K2CdGeO4 (#82), (100)-oriented surface, 14.7 Å film; r²SCAN; average nearest-neighbor distance: 2.032 angstrom; slab thickness between the outermost nuclei: 13.44 angstrom; minimum distance between any two atoms: 1.707 angstrom
Ir8Co (#139), (110)-oriented surface, 11.4 Å film; r²SCAN; average nearest-neighbor distance: 2.616 angstrom; slab thickness between the outermost nuclei: 9.334 angstrom; minimum distance between any two atoms: 2.586 angstrom
Mn (#223), (111)-oriented surface, 4.1 Å film; GGA-PBEsol (remark: doubtful); average nearest-neighbor distance: 2.318 angstrom; slab thickness between the outermost nuclei: 3.789 angstrom; minimum distance between any two atoms: 2.283 angstrom
TiTa2Ge6, (001) film, about 14 Å thick ({0001} on the underlying hexagonal axes), with Zr for the outermost Ta; GGA-PBEsol; average nearest-neighbor distance: 2.660 angstrom; thickness between the outermost atoms: 11.46 angstrom; nearest-neighbor distance between a substituted site and the rest of the film: 2.728 angstrom
TiNb2Mo3 (#38), (010)-oriented surface, 9.1 Å film; r²SCAN; average nearest-neighbor distance: 2.696 angstrom; slab thickness between the outermost nuclei: 6.938 angstrom; minimum distance between any two atoms: 2.625 angstrom
ZrPtIn (F-43m), (110) surface, 4.5 Å film; r²SCAN; average nearest-neighbor distance: 2.660 angstrom; slab thickness between the outermost nuclei: 2.885 angstrom; minimum distance between any two atoms: 2.544 angstrom
ZnAl (#123), (110)-oriented surface, 11.9 Å film; r²SCAN; average nearest-neighbor distance: 2.774 angstrom; slab thickness between the outermost nuclei: 10.03 angstrom; minimum distance between any two atoms: 2.757 angstrom
K2CuNbSe4 (Fddd), (010) surface, 16.7 Å film; HSE06; average nearest-neighbor distance: 2.650 angstrom; slab thickness between the outermost nuclei: 16.18 angstrom; minimum distance between any two atoms: 2.386 angstrom
NbPt2 (#139), (110)-oriented surface, 11.9 Å film; r²SCAN; average nearest-neighbor distance: 2.700 angstrom; slab thickness between the outermost nuclei: 9.483 angstrom; minimum distance between any two atoms: 2.684 angstrom
Li2CdGe (#225), (110)-oriented surface, 9.0 Å film; r²SCAN; average nearest-neighbor distance: 2.778 angstrom; slab thickness between the outermost nuclei: 7.691 angstrom; minimum distance between any two atoms: 2.736 angstrom
ZrTi2Ru3 (#123), (110)-oriented surface, 4.4 Å film; r²SCAN; average nearest-neighbor distance: 2.528 angstrom; slab thickness between the outermost nuclei: 2.410 angstrom; minimum distance between any two atoms: 2.490 angstrom
MoCo3 (#59), (001)-oriented surface, 8.8 Å film; r²SCAN (remark: doubtful); average nearest-neighbor distance: 2.446 angstrom; slab thickness between the outermost nuclei: 7.244 angstrom; minimum distance between any two atoms: 2.392 angstrom
Pb3SnS4 (#11), (010)-oriented surface, 6.2 Å film; HSE06; average nearest-neighbor distance: 2.596 angstrom; slab thickness between the outermost nuclei: 3.976 angstrom; minimum distance between any two atoms: 2.382 angstrom
TbGa2 (#191), (11-20)-oriented surface, 4.2 Å film; GGA-PBEsol; average nearest-neighbor distance: 2.700 angstrom; slab thickness between the outermost nuclei: 2.335 angstrom; minimum distance between any two atoms: 2.520 angstrom
La2Ni2GeSi (#187), (11-20)-oriented surface, 8.1 Å film; r²SCAN; average nearest-neighbor distance: 2.531 angstrom; slab thickness between the outermost nuclei: 6.403 angstrom; minimum distance between any two atoms: 2.260 angstrom
Fe2Al (#141), (001)-oriented surface, 16.7 Å film; GGA-PBEsol; average nearest-neighbor distance: 2.496 angstrom; slab thickness between the outermost nuclei: 14.78 angstrom; minimum distance between any two atoms: 2.444 angstrom
Pt2SSe2Te (#4), sheet, 3 layers; r2SCAN+rVV10; average nearest-neighbor distance: 2.380 angstrom; thickness between the outermost atoms: 10.53 angstrom; average spacing between neighboring layers: 4.336 angstrom
CsAc2F7 (#65), (100)-oriented surface, 7.8 Å film; HSE06; average nearest-neighbor distance: 2.467 angstrom; slab thickness between the outermost nuclei: 6.825 angstrom; minimum distance between any two atoms: 2.325 angstrom
WSTe (F-43m), (001) surface, 15.2 Å film; r²SCAN; average nearest-neighbor distance: 2.506 angstrom; slab thickness between the outermost nuclei: 13.98 angstrom; minimum distance between any two atoms: 2.296 angstrom
AsSBr (#11), sheet, 2 layers; HSE06+D3; average nearest-neighbor distance: 2.434 angstrom; thickness between the outermost atoms: 10.09 angstrom; average spacing between neighboring layers: 6.493 angstrom
LaYPS (R3m), (11-20) surface, 4.0 Å film; r²SCAN; average nearest-neighbor distance: 2.664 angstrom; slab thickness between the outermost nuclei: 2.128 angstrom; minimum distance between any two atoms: 2.622 angstrom
GeO2, (001) film, about 10 Å thick, with Te for the outermost O; GGA-PBEsol; average nearest-neighbor distance: 1.993 angstrom; thickness between the outermost atoms: 15.41 angstrom; nearest-neighbor distance between a substituted site and the rest of the film: 3.920 angstrom
CuCrS2 (#160), (11-20)-oriented surface, 5.2 Å film; GGA-PBEsol; average nearest-neighbor distance: 2.232 angstrom; slab thickness between the outermost nuclei: 3.686 angstrom; minimum distance between any two atoms: 2.175 angstrom
Hf4NbC5 (#87), (100)-oriented surface, 14.5 Å film; r²SCAN; average nearest-neighbor distance: 2.215 angstrom; slab thickness between the outermost nuclei: 13.84 angstrom; minimum distance between any two atoms: 2.064 angstrom